PBEsol predicts that Be₂CdS₂Se (space group No. 36) has a lowest zone-centre optic mode frequency (negative when imaginary) of 61.26 1/cm, a mean electronic dielectric constant ε∞ of 6.284 and an isotropically averaged refractive index n(λ → ∞) of 2.507.
LDA gives CaCuAl (space group No. 189) a density of states within about 0.2 eV of the Fermi energy of 0.574 states/eV per atom.
HSE06 gives TaPd2Al (space group P4/mmm) an E_f of -0.70 eV atom⁻¹.
PBEsol predicts that NiRhAl2 (space group P3m1) has an electrical resistivity at 300 K of 15.7 micro-ohm cm.